We ran PBEsol+DMFT on SrRhO6Cl (P312) and found that its calculated bandgap is 2.83 eV. When C8H10N2O3 (Cc) (at 4 GPa) is calculated with HSE06+D3(BJ), the calculated bandgap is 3.33 eV. When NaHCl2 (Pnnm) (+3% [010] uniaxial strain) is calculated with DD-PBE0, the calculated smallest direct gap is 8.775 eV. We ran LAK on CoCuAl (I4mm) (+1.5% uniaxial strain along [100], other dimensions held) and found that its calculated bandgap is 0.00 eV. When cubic perovskite sodium niobate (at 4 GPa) is calculated with r2SCAN+D3(BJ) (remark: doubtful), the harmonic average of the effective mass of holes over crystal directions is 1.557 m_0. When Hf3PtSe8 (P-3m1) is calculated with rev-vdW-DF2, the V/N is 24.1 Å^3/atom. When ScPtCu2 (P4/mmm) is calculated with MN12-SX, the calculated bandgap is 0.00 eV. We ran MS-B86bl on Zr6Ge2N (P-31m) and found that its calculated bandgap is 0.00 eV. When SiCl3 (R-3) is calculated with DD-r2SCANH, the calculated bandgap is 8.50 eV. We ran r2SCAN on Zr2TiCrN4 (Imma) and found that its V/N is 10.7 Å^3/atom. When NbMo8 (I4/mmm) is calculated with MACE-MPA-0 (machine-learned potential), the V/N is 16.0 Å^3/atom. When cupric oxide (Cmce) is calculated with r2SCAN, the maximum first-shell bond length around oxygen is 1.962 angstrom.